Formula	Space group	Functional	Result	lab value
Rb3NaMn2Br8	P-3m1	r2SCAN+U+rVV10 shifted to the HSE06 gap	refractive index at long wavelengths 1.69; electronic permittivity 2.87; refractive index at 589 nm 1.72; birefringence at long wavelengths 0.034; birefringence at 589 nm 0.036; Abbe number 32	-
MoFr3F7	No. 127	r2SCAN+U	electrons per atom (filled shells, Mo 4d) 3.4; band centre from the valence band top (filled shells, Mo 4d) -3.81 eV; electrons per atom (filled shells, F 2p) 5.7; band centre from the valence band top (filled shells, F 2p) -3.70 eV	-
Cu2(OH)3Cl	P21/m	r2SCAN+rVV10	energy above hull 6 meV/atom; cohesive energy 3.74 eV/atom; density 3.69 g/cm³	density 3.6 g/cm³ (botallackite, approximate)
CuMgLaGe2	No. 119	DFT (r2SCAN)	shear modulus 43.2 GPa; Young's modulus 110 GPa; Poisson ratio 0.27; density 6.17 g/cm³; hydrostatic bulk modulus 78.2 GPa; universal anisotropy index 0.11	-
IrRu5V2	No. 38	DFT (r2SCAN)	electrons per atom (filled shells, V 3d) 3.8; band centre from the Fermi level (filled shells, V 3d) -2.05 eV; electrons per atom (filled shells, Ru 4d) 7.2; band centre from the Fermi level (filled shells, Ru 4d) -2.91 eV; electrons per atom (filled shells, Ir 5d) 7.8; band centre from the Fermi level (filled shells, Ir 5d) -3.61 eV	-
CrFeSr2O6	No. 1	r2SCAN+U	electron mass (at 16° from a) 1.4 m_e; electron mass (at 18° from the normal to the ac plane) 3.7 m_e; electron mass (at 26° from [01−1]) 9.9 m_e	-
AlPd3	No. 140	DFT (r2SCAN)	mean interband ε2 from 800 to 2500 nm 34	-
Ir3Fe5	No. 65	DFT (r2SCAN)	formation energy -0.2 eV/atom	-